Crystal & Symmetry & System & Theory & Result \\
\hline
orthorhombic perovskite potassium niobate & - & +3% shear strain between [001] and [100] & r2SCAN & energy relative to the unstrained cell 2.978 meV/atom; shear stress 2.577 GPa \\
tetragonal CrNa$_3$O$_8$ & I-42m & - & r2SCAN & energy of formation -1.22 eV per atom \\
trigonal Ga$_2$SiGeO$_6$ & P31m & - & PBEsol & mean electron mass 0.31 electron masses \\
BaSb2O6 & C2/c & - & r2SCAN & mean electron mass 0.42 electron masses \\
monoclinic AlB$_5$N$_3$P$_3$ & Cm & - & PET-OMAD-S (machine-learned potential) & volume 9.3 Å³ per atom \\
rhombohedral RhZnCl$_6$ & R-3 & - & SevenNet-l3i5 (machine-learned potential) & bulk modulus 32 GPa \\
Pb4SnSe2Te3 & R-3m & +2.25% biaxial strain in the (0001) plane & r2SCAN & volume 32.9 Å³ per atom \\
InMgSb & R3m & -3.6% biaxial strain in the (0001) plane & PET-OMat-S (machine-learned potential) & volume 27.7 Å³ per atom \\
NiAgCu5 & R3m & +1% biaxial strain in the (0001) plane & r2SCAN+rVV10 & density of states within about 0.2 eV of the Fermi level 0.426 states/eV per atom \\
tetragonal Ru$_3$WNbV & P4mm & - & PET-MAD-S 1.6 (machine-learned potential) & bulk modulus 218 GPa \\
monoclinic C$_2$N$_4$O$_4$S$_3$ & C2/c & -3% biaxial strain in the (001) plane, other dimensions held & r2SCAN+rVV10 & mean electron mass 2.45 electron masses \\
hexagonal HfTe & P6$_3$/mmc & - & LDA+SOC & density of states within about 0.2 eV of the Fermi level 0.302 states/eV per atom \\